[DFT (PBE)] WMo3 [R-3m, No. 166]: electronic density of states near the Fermi level (within about 0.2 eV) = 0.589 states/eV per atom, mean Fermi speed = 7.345 10⁵ m/s